Task: estimate the MACE-MPA-0 (machine-learned potential) result for intermetallic CrPt2In (space group P4/mmm) ((001)-plane biaxial strain: +2.4%).
Answer: cell volume per atom 16.7 Å³ per atom